DFT results

Nb4CN2 (I-4m2, #119) was studied in DFT (PBEsol) (remark: without LO-TO splitting), where its highest zone-center phonon equals 630 cm⁻¹.

tetragonal yttrium dicarbide (I4/mmm, #139) (-2% biaxial strain in the (001) plane) was studied in rev-vdW-DF2, where its density of states within about 0.2 eV of the Fermi level equals 0.254 states/eV per atom, its mean Fermi velocity equals 9.358 10⁵ m/s, its energy relative to the unstrained cell equals 9.882 meV/atom and its mean in-plane stress, positive in tension equals -6.032 GPa.

CdGa (P-6m2, #187) (on the lattice of MgGa) was studied in r2SCAN meta-GGA, where its resistivity times mean free path, ρλ (along c) equals 6.577 10⁻¹⁶ Ω m².

Within HSE06 hybrid DFT, omega-phase titanium (+2.4% uniaxial strain along [1-100]) (remark: doubtful: the average over energy may be far from the value at the Fermi level itself, and can even change the other way) is found to have a density of states within about 0.2 eV of the Fermi level of 0.397 states/eV per atom.

Within mBEEF, MnRuNiAl (F-43m, #216) is found to have a density of states within about 0.2 eV of the Fermi level of 0.474 states/eV per atom, a mean Fermi velocity of 1.912 10⁵ m/s, a spin polarisation near the Fermi level of 74.32 % and a largest spin moment on one atom of 3.493 μB.

Within r2SCAN meta-GGA, InGaAlAs3 (Cm, #8) is found to have a formation energy of -0.5 eV per atom.

Cu2CdSiS3Se (Cm, #8) was studied in HSE06 hybrid DFT, where its electron effective mass equals 0.20 electron masses.

NaLi2AgI4 (I-42m, #121) was studied in TPSSh, where its calculated smallest direct gap equals 4.147 eV.

Sr4In6O12Te (I-43m) was studied in DFT (PBEsol), where its birefringence (extraordinary less ordinary index) equals 0.000.

Within DFT (PBEsol), Mg3Ir2PtIn3 (P-62m, #189) (remark: without LO-TO splitting) is found to have a highest zone-center phonon of 318 cm⁻¹.

Ta3Ir5 (Amm2, #38) was studied in MS2, where its density of states within about 0.2 eV of the Fermi level equals 0.539 states/eV per atom.

Within PET-MAD-S 1.6 (machine-learned potential), ScGa2AlN4 (Cmmm, #65) (+3% biaxial strain in the (010) plane, other dimensions held) (remark: without LO-TO splitting) is found to have a highest zone-center phonon of 677 cm⁻¹.

Within r2SCAN meta-GGA, GaAlAsSb (Pmm2, #25) (at 1.5 GPa) is found to have a lattice constant a of 4.154 Å, a lattice constant b of 4.157 Å, a lattice constant c of 5.873 Å, a density of 4.804 g/cm³, a mean distance to the nearest neighbour of 2.510 Å and a shortest distance from As to its first shell of neighbours of 2.475 Å.

Mg3Ca (Fm-3m, #225) was studied in DFT (PBEsol), where its longitudinal speed of sound in a polycrystal equals 5.450 km/s, its transverse speed of sound in a polycrystal equals 3.064 km/s and its elastic Debye temperature equals 345.0 K.

Ca3CoC4 (C2/m, #12) (-1% biaxial strain in the (100) plane) was studied in PET-OMat-S (machine-learned potential) (remark: doubtful: it relaxed to a cell whose proportions differ from the given one's by over 8%; without LO-TO splitting), where its highest zone-center phonon equals 1636 cm⁻¹.

Pd4Pt2Ge3 (Amm2, #38) was studied in HSE06 hybrid DFT, where its formation energy equals -0.7 eV per atom.

Within DFT (PBEsol), Ba2CdTeO6 (R-3, #148) (+2.4% biaxial strain in the (0001) plane) is found to have a lowest optical phonon at the zone centre (negative if imaginary) of 82.28 cm⁻¹, a mean electronic relative permittivity of 4.834 and a long-wavelength refractive index (mean over directions) of 2.199.

Within PET-OMat-S (machine-learned potential), AgCuZnPbSe4 (I-4, #82) is found to have a lowest optical phonon at the zone centre (negative if imaginary) of 44.57 cm⁻¹, a mean lattice thermal conductivity at 300 K of 2.409 W/(m K), a lattice thermal conductivity across the c axis at 300 K of 2.413 W/(m K), a lattice thermal conductivity along the c axis at 300 K of 2.400 W/(m K) and a mean lattice thermal conductivity at 300 K with a single isotope of each element of 2.418 W/(m K).

Within DFT (PBEsol), K2CaCdSb2 (P-4m2, #115) is found to have an electron effective mass of 0.11 electron masses.

ordered CaTe0.2Se0.8 (Immm, #71) was studied in LMBJ, where its hole mass (harmonic mean over directions) equals 0.533 m_e.

Cu3TiS2Te2 (Cmm2, #35) was studied in DFT (PBEsol), where its calculated band gap equals 0.0 eV.

Within r2SCAN meta-GGA, CuAlTe2 (I-42d) (-0.8% biaxial strain in the (001) plane) is found to have a lowest optical phonon at the zone centre (negative if imaginary) of 60.99 cm⁻¹.

Within r2SCAN meta-GGA, Pb2CdS2Se (P-3m1, #164) is found to have a calculated band gap of 0.9 eV.

SrW2O6 (C2/m) (-1% biaxial strain in the (001) plane) was studied in DFT (PBEsol), where its volume equals 14 Å³ per atom.